Relaxed structures from a DFT study of interstitial H near the interface of Al2SiO5 on GaN(0001)

They can include metastable forms and reference structures, such as a clean host or a free molecule. Learned potentials proposed many of the starting structures, and made any amorphous part.

A periodic cell (Al30Ga75H5N75O76Si15, net moment 1 μB), relaxed in HSE06:
276
Lattice="11.4785 0 0 -0.4415 11.47 0 0.5053 -0.5656 23.5528" pbc="T T T"
N 3.582 0.928 0.025
N 0.992 10.141 0.05
N 0.458 1.666 0.058
N 2.692 3.968 0.089
N 8.072 5.555 0.083
N 10.281 7.85 0.074
N 7.234 8.606 0.052
N 9.376 10.873 0.081
Ga 8.456 0.729 0.494
Ga 5.384 1.495 0.479
Ga 7.568 3.735 0.547
Ga 3.634 7.541 0.538
Ga 10.68 3.006 0.648
Ga 4.506 4.523 0.57
Ga 1.418 5.301 0.634
Ga 9.87 6.009 0.62
Ga 6.691 6.827 0.628
Ga 5.847 9.836 0.563
Ga 2.815 10.563 0.597
Ga 2.235 2.194 0.679
Ga 0.584 8.336 0.662
Ga 8.933 9.084 0.728
Ga -0.337 11.383 0.72
N 8.472 0.69 2.479
N 5.411 1.434 2.452
N 7.593 3.742 2.516
N 4.513 4.521 2.534
N 3.613 7.57 2.535
N 5.847 9.88 2.529
N 2.267 2.189 2.597
N 10.682 2.984 2.594
N 1.426 5.298 2.586
N 9.823 6.042 2.575
N 6.723 6.813 2.585
N 0.561 8.336 2.594
N 8.945 9.102 2.643
N 2.756 10.626 2.559
N -0.35 11.378 2.637
Ga 6.718 0.186 3.163
Ga 3.645 0.939 3.19
Ga 0.517 1.702 3.247
Ga 8.904 2.47 3.174
Ga 5.824 3.229 3.153
Ga 2.753 3.995 3.187
Ga 11.141 4.769 3.215
Ga 8.042 5.526 3.182
Ga 4.944 6.299 3.169
Ga 1.884 7.065 3.234
Ga 10.273 7.819 3.233
Ga 7.155 8.595 3.206
Ga 4.078 9.346 3.177
Ga 1.003 10.12 3.237
Ga 9.348 10.899 3.225
H 4.096 2.702 4.085
N 6.719 0.185 5.128
N 8.927 2.465 5.131
N 5.852 3.238 5.14
N 8.049 5.53 5.141
N 4.946 6.293 5.13
N 4.071 9.35 5.143
N 3.626 0.914 5.175
N 0.537 1.697 5.194
N 2.732 4.002 5.168
N 11.139 4.763 5.161
N 1.867 7.069 5.18
N 10.266 7.833 5.179
N 7.155 8.597 5.159
N 0.984 10.122 5.185
N 9.363 10.894 5.171
Ga 11.572 -0.087 5.828
Ga 8.481 0.693 5.792
Ga 5.396 1.453 5.785
Ga 2.306 2.209 5.816
Ga 10.688 2.98 5.786
Ga 7.614 3.744 5.772
Ga 4.511 4.518 5.777
Ga 1.421 5.283 5.799
Ga 9.816 6.042 5.776
Ga 6.707 6.803 5.766
Ga 3.643 7.568 5.795
Ga 0.552 8.345 5.826
Ga 8.923 9.103 5.794
Ga 5.828 9.869 5.786
Ga 2.751 10.604 5.827
N 8.494 0.691 7.742
N 5.381 1.464 7.73
N 10.695 2.98 7.736
N 7.603 3.737 7.724
N 4.502 4.514 7.727
N 1.432 5.28 7.745
N 9.829 6.042 7.719
N 6.702 6.8 7.717
N 3.643 7.565 7.741
N 8.928 9.098 7.747
N 5.823 9.872 7.741
N 11.565 -0.093 7.794
N 2.303 2.206 7.783
N 0.565 8.361 7.779
N 2.745 10.614 7.79
Ga 6.715 0.198 8.345
Ga 8.05 5.539 8.307
Ga 3.639 0.923 8.408
Ga 0.521 1.7 8.392
Ga 8.936 2.476 8.374
Ga 5.822 3.251 8.36
Ga 2.75 4.008 8.389
Ga 11.149 4.763 8.356
Ga 4.943 6.284 8.399
Ga 1.887 7.062 8.387
Ga 10.272 7.827 8.36
Ga 7.152 8.584 8.357
Ga 4.069 9.328 8.427
Ga 9.347 10.871 8.421
Ga 0.986 10.14 8.472
N 8.072 5.55 10.232
N 6.709 0.23 10.268
N 8.948 2.494 10.333
N 5.813 3.269 10.307
N 11.165 4.758 10.305
N 1.893 7.057 10.319
N 10.306 7.815 10.297
N 7.139 8.571 10.297
N 3.637 0.919 10.378
N 0.502 1.696 10.355
N 2.738 4.008 10.358
N 4.937 6.261 10.357
N 4.068 9.3 10.379
N 9.306 10.863 10.4
N 0.975 10.174 10.486
Ga 9.829 6.042 10.848
Ga 5.402 1.471 10.935
Ga 2.286 2.207 10.882
Ga 7.597 3.797 10.85
Ga 6.717 6.78 10.884
Ga 0.579 8.325 10.942
Ga 5.842 9.886 10.896
Ga 11.483 -0.058 11.043
Ga 8.437 0.719 10.958
Ga 10.699 3.009 10.974
Ga 4.496 4.509 11.039
Ga 1.429 5.303 10.954
Ga 8.907 9.022 10.994
Ga 3.635 7.523 11.107
Ga 2.812 10.595 11.108
H 9.02 8.66 12.479
O 6.003 10.344 12.607
O 2.231 2.095 12.744
O 7.571 3.834 12.698
O 9.792 5.675 12.692
O 6.848 6.411 12.67
O 8.341 1.092 12.826
O 5.453 1.827 12.795
O 0.958 8.186 12.751
O 11.082 0.385 12.896
O 11.104 3.164 12.879
O 4.155 4.165 12.911
O 1.178 5.459 12.855
O 3.558 7.075 12.882
O 3.29 10.456 12.878
Al 7.109 2.269 13.412
Al 0.613 1.784 13.511
Al 11.135 4.838 13.484
Al 8.195 5.434 13.497
Al 3.862 2.246 13.598
Al 2.148 6.657 13.782
Al 9.5 0.194 13.877
O 8.142 10.1 13.998
Si 6.457 10.081 14.09
Si 0.552 8.821 14.18
Al 6.36 7.045 14.273
Si 4.276 4.77 14.44
O 1.336 10.201 14.446
Si 2.866 10.805 14.374
O 10.494 8.886 14.467
O 3.453 0.903 14.643
O 8.132 7.04 14.607
O 5.954 8.651 14.616
O 5.557 5.607 14.829
Al 8.835 8.639 14.836
O 8.765 4.488 14.869
O 7.115 2.407 15.084
O 4.092 3.257 15.129
O 2.951 5.515 15.095
O 1.154 7.539 15.072
O 6.484 -0.285 15.159
O 0.781 1.722 15.183
O 11.196 5.254 15.26
O 9.718 0.764 15.455
O 3.557 10.291 15.832
Si 9.77 4.765 16.024
Al 0.105 6.762 16.43
O 8.617 9.244 16.404
Al 5.617 -0.369 16.642
Al 1.081 0.842 16.572
Si 6.681 2.442 16.579
Al 3.643 2.405 16.739
O 5.317 1.523 16.835
O 10.107 3.378 16.847
O 0.782 10.597 16.881
Al 9.494 1.36 17.004
O 1.769 3.517 16.96
Al 2.778 5.046 16.96
O 9.703 6.119 16.952
O 6.601 3.89 17.227
O 2.704 0.992 17.299
O 1.469 6.189 17.415
O 11.172 8.166 17.384
Al 2.665 10.646 17.381
O 7.784 1.618 17.533
Al 11.711 3.25 17.688
O 4.005 3.887 17.742
O 3.893 6.609 17.694
O 6.713 6.774 17.746
Si 8.151 9.704 17.822
O 6.541 10.137 17.763
O 11.309 1.397 17.871
Si 0.405 9.434 17.964
O 9.376 -0.279 18.221
Al 8.436 6.735 18.224
O 2.034 9.06 18.184
O 4.22 10.805 18.202
Al 2.418 7.328 18.448
Si 5.32 6.895 18.525
Al 5.554 4.082 18.597
O 8.455 8.445 18.804
O 11.319 4.104 19.146
Al 10.755 0.156 19.243
Al 5.445 10.056 19.209
O 11.253 10.205 19.199
O 8.841 5.314 19.268
O 4.968 8.303 19.267
Al 7.541 1.734 19.394
O 9.166 2.549 19.455
O 6.196 2.819 19.643
O 5.371 5.584 19.553
Si 9.772 4.092 19.655
O 7.103 0.084 19.975
O 2.067 6.966 20.051
O 10.686 0.906 20.894
O 5.35 10.02 21.07
O 1.74 -0.371 21.313
O 7.665 1.991 21.342
O 1.418 2.573 21.32
O 10.136 3.82 21.284
O 2.32 4.732 21.319
O 9.391 7.302 21.314
O 8.035 9.84 21.344
O 4.607 2.633 21.416
O 6.347 7.497 21.354
O 2.922 9.045 21.375
Al 9.438 2.151 21.528
Si 6.239 2.944 21.512
O 6.689 4.487 21.502
Al 5.658 5.879 21.511
O 0.299 6.036 21.487
Si 2.405 6.362 21.5
O 4.042 6.685 21.509
Al 4.603 8.439 21.54
O 0.229 8.653 21.466
Si 6.756 10.791 21.473
Al 0.465 4.238 21.592
Al 7.926 8.129 21.708
Al 0.827 0.995 21.758
Al 3.048 3.214 21.798
Si 1.516 9.595 21.828
Si 10.875 7.321 21.872
H 4.032 0.356 22.56
H 8.537 5.003 22.617
H 9.886 10.226 22.617
N 7.179 -0.344 23.243
N 9.464 1.936 23.427
N 6.313 2.695 23.413
N 2.312 6.528 23.377
N 11.689 4.175 23.526
N 5.471 5.724 23.53
N 4.627 8.746 23.501

A periodic cell (Al30Ga75H5N75O76Si15, charge -1), relaxed in HSE06:
276
Lattice="11.4785 0 0 -0.4415 11.47 0 0.5053 -0.5656 23.5528" pbc="T T T"
N 3.578 0.933 0.002
N 0.438 1.662 0.048
N 2.692 3.968 0.075
N 8.07 5.546 0.096
N 10.282 7.846 0.084
N 7.235 8.605 0.054
N 0.996 10.143 0.06
N 9.374 10.867 0.084
Ga 8.456 0.725 0.505
Ga 5.389 1.488 0.454
Ga 7.547 3.729 0.583
Ga 4.506 4.535 0.562
Ga 9.869 6.003 0.637
Ga 6.692 6.824 0.638
Ga 3.635 7.547 0.554
Ga 5.848 9.837 0.572
Ga 2.817 10.588 0.634
Ga 2.222 2.193 0.666
Ga 10.674 3.003 0.665
Ga 1.426 5.289 0.663
Ga 0.59 8.335 0.676
Ga 8.932 9.081 0.738
Ga -0.341 11.383 0.728
N 5.458 1.391 2.383
N 8.486 0.682 2.485
N 7.55 3.73 2.542
N 4.519 4.578 2.493
N 3.611 7.591 2.543
N 5.854 9.866 2.535
N 2.201 2.179 2.557
N 10.657 2.985 2.604
N 1.445 5.278 2.606
N 9.822 6.034 2.589
N 6.731 6.816 2.59
N 0.568 8.337 2.605
N 2.767 10.671 2.585
N -0.356 11.366 2.643
N 8.947 9.095 2.651
Ga 6.723 0.18 3.149
Ga 3.673 1.059 3.232
Ga 0.497 1.698 3.242
Ga 8.876 2.475 3.182
Ga 5.71 3.192 3.196
Ga 2.821 3.925 3.223
Ga 11.156 4.763 3.223
Ga 8.03 5.506 3.19
Ga 4.945 6.312 3.164
Ga 1.889 7.05 3.24
Ga 10.278 7.814 3.239
Ga 7.158 8.589 3.215
Ga 4.07 9.373 3.186
Ga 1.023 10.133 3.244
Ga 9.351 10.893 3.233
H 4.103 2.676 3.862
N 6.715 0.188 5.126
N 8.932 2.464 5.144
N 4.946 6.287 5.133
N 3.617 0.879 5.226
N 0.54 1.695 5.198
N 5.886 3.247 5.187
N 2.717 4.013 5.203
N 11.137 4.764 5.173
N 8.052 5.533 5.153
N 1.865 7.069 5.19
N 10.266 7.832 5.188
N 7.155 8.596 5.169
N 4.071 9.342 5.154
N 0.98 10.117 5.196
N 9.361 10.892 5.182
Ga 11.574 -0.086 5.829
Ga 8.474 0.694 5.79
Ga 5.38 1.466 5.777
Ga 2.322 2.207 5.81
Ga 10.694 2.976 5.786
Ga 7.621 3.746 5.787
Ga 4.512 4.497 5.77
Ga 1.421 5.282 5.807
Ga 9.816 6.041 5.778
Ga 6.704 6.798 5.766
Ga 3.645 7.561 5.794
Ga 0.552 8.344 5.828
Ga 8.922 9.101 5.797
Ga 5.824 9.874 5.785
Ga 2.748 10.596 5.841
N 8.494 0.689 7.748
N 5.383 1.462 7.74
N 10.698 2.978 7.744
N 7.614 3.739 7.748
N 4.503 4.513 7.736
N 9.83 6.043 7.728
N 6.702 6.799 7.724
N 3.644 7.562 7.748
N 5.823 9.872 7.747
N 11.565 -0.094 7.802
N 2.303 2.204 7.794
N 1.428 5.283 7.762
N 0.564 8.36 7.788
N 8.928 9.096 7.755
N 2.742 10.602 7.813
Ga 6.713 0.198 8.345
Ga 8.052 5.54 8.312
Ga 3.639 0.92 8.402
Ga 0.524 1.699 8.392
Ga 8.94 2.474 8.377
Ga 5.825 3.25 8.354
Ga 2.75 4.007 8.384
Ga 11.148 4.762 8.358
Ga 4.943 6.28 8.398
Ga 1.888 7.062 8.39
Ga 10.273 7.827 8.363
Ga 7.15 8.583 8.356
Ga 4.07 9.324 8.43
Ga 9.346 10.871 8.421
Ga 0.984 10.137 8.477
N 8.073 5.553 10.241
N 6.71 0.228 10.273
N 8.951 2.492 10.341
N 5.815 3.268 10.31
N 11.164 4.756 10.313
N 1.895 7.058 10.327
N 10.307 7.815 10.305
N 7.14 8.571 10.3
N 3.638 0.917 10.383
N 0.502 1.694 10.363
N 2.738 4.007 10.361
N 4.938 6.26 10.363
N 4.07 9.297 10.386
N 9.306 10.861 10.407
N 0.973 10.173 10.498
Ga 7.598 3.796 10.847
Ga 9.83 6.043 10.85
Ga 5.402 1.471 10.931
Ga 2.288 2.206 10.88
Ga 6.716 6.781 10.886
Ga 0.581 8.324 10.946
Ga 5.843 9.886 10.895
Ga 11.482 -0.059 11.046
Ga 8.437 0.718 10.96
Ga 10.7 3.008 10.975
Ga 4.497 4.506 11.034
Ga 1.432 5.302 10.951
Ga 8.906 9.02 10.996
Ga 3.638 7.522 11.111
Ga 2.814 10.595 11.107
H 9.011 8.654 12.483
O 6.001 10.335 12.611
O 2.231 2.098 12.746
O 7.572 3.836 12.698
O 9.794 5.678 12.698
O 6.847 6.414 12.675
O 8.338 1.094 12.831
O 5.452 1.828 12.795
O 0.961 8.181 12.759
O 11.079 0.387 12.902
O 11.104 3.164 12.885
O 4.157 4.167 12.912
O 1.183 5.459 12.856
O 3.561 7.079 12.891
O 3.29 10.454 12.881
Al 7.106 2.272 13.41
Al 0.615 1.784 13.511
Al 11.14 4.839 13.48
Al 8.194 5.436 13.495
Al 3.862 2.249 13.598
Al 2.146 6.661 13.782
Al 9.499 0.202 13.883
O 8.141 10.106 14
Si 6.457 10.082 14.093
Si 0.553 8.821 14.184
Al 6.362 7.047 14.277
Si 4.273 4.773 14.439
O 1.337 10.202 14.447
Si 2.868 10.807 14.375
O 10.495 8.893 14.464
O 3.453 0.905 14.642
O 8.135 7.045 14.609
O 5.96 8.652 14.627
O 5.554 5.611 14.832
Al 8.836 8.645 14.834
O 8.755 4.494 14.873
O 7.107 2.41 15.081
O 4.088 3.261 15.129
O 2.948 5.518 15.094
O 1.151 7.54 15.078
O 6.48 -0.282 15.159
O 0.783 1.717 15.184
O 11.197 5.252 15.256
O 9.715 0.77 15.462
O 3.557 10.292 15.832
Si 9.772 4.763 16.018
Al 0.104 6.759 16.438
O 8.623 9.256 16.4
Al 5.618 -0.363 16.645
Al 1.076 0.833 16.572
Si 6.673 2.442 16.577
Al 3.632 2.41 16.739
O 5.307 1.525 16.83
O 10.112 3.371 16.828
O 1.776 3.516 16.948
O 9.71 6.116 16.95
O 0.783 10.589 16.88
Al 9.49 1.375 17.011
Al 2.784 5.051 16.962
O 6.593 3.892 17.219
O 2.699 0.989 17.298
O 1.47 6.189 17.419
O 11.172 8.165 17.391
Al 2.666 10.645 17.383
O 7.773 1.613 17.525
Al 0.237 3.246 17.674
O 4.003 3.885 17.746
O 3.89 6.599 17.682
O 6.719 6.766 17.731
Si 8.154 9.707 17.819
O 6.544 10.142 17.76
O 11.314 1.396 17.868
Si 0.406 9.433 17.97
O 9.376 -0.276 18.222
Al 8.438 6.729 18.224
O 2.036 9.059 18.186
O 4.221 10.809 18.202
Si 5.324 6.89 18.509
Al 2.424 7.327 18.456
Al 5.554 4.081 18.599
O 8.457 8.441 18.791
O 11.32 4.113 19.117
Al 10.751 0.162 19.247
O 4.967 8.303 19.224
Al 5.444 10.047 19.203
O 11.251 10.211 19.197
O 8.847 5.31 19.264
Al 7.551 1.74 19.398
O 9.181 2.548 19.407
O 5.37 5.588 19.542
O 6.204 2.821 19.632
Si 9.78 4.084 19.641
O 7.11 0.089 19.978
O 2.061 6.968 20.055
O 10.679 0.91 20.895
O 5.357 10.009 21.056
O 1.732 -0.374 21.311
O 7.684 2.019 21.322
O 1.418 2.573 21.314
O 10.147 3.807 21.268
O 2.318 4.736 21.313
O 9.394 7.3 21.318
O 6.343 7.509 21.346
O 8.045 9.826 21.32
O 4.611 2.66 21.391
O 2.922 9.053 21.374
Si 6.246 2.96 21.512
O 6.695 4.504 21.486
Al 5.657 5.891 21.519
O 0.295 6.033 21.493
Si 2.405 6.364 21.507
O 4.04 6.696 21.5
O 0.232 8.649 21.477
Si 6.767 10.777 21.464
Al 9.443 2.151 21.56
Al 0.47 4.238 21.616
Al 4.596 8.45 21.573
Al 7.927 8.123 21.715
Al 0.824 0.996 21.758
Al 3.05 3.22 21.793
Si 1.518 9.598 21.843
Si 10.875 7.318 21.885
H 4.016 0.34 22.539
H 8.531 4.988 22.631
H 9.885 10.218 22.621
N 7.19 -0.35 23.219
N 9.454 1.938 23.444
N 6.31 2.7 23.389
N 2.315 6.526 23.382
N 11.69 4.172 23.537
N 5.474 5.742 23.514
N 4.622 8.758 23.514
